PdAu4Cu3Sn4 (space group C2/m), +1.6% uniaxial strain along [010]
functional: GGA-PBE
a: 5.843 Å
b: 13.40 Å
c-axis length: 5.840 Å
density: 11.35 g cm⁻³
mean distance to the closest neighbouring atom: 2.744 Å
shortest Cu–neighbor distance in the first coordination shell: 2.686 Å

Mo2ZrN3 (space group P-3m1)
functional: RPBE
calculated band gap: 0.00 eV

ordered GaP0.8As0.2 (space group Imm2)
functional: PET-OMat-S+D3(BJ) (machine-learned potential)
cell volume per atom: 20.7 Å³/atom

wurtzite-derived ZnSiN2, +6.75% shear strain between [010] and [001]
functional: r²SCAN
calculated band gap: 3.53 eV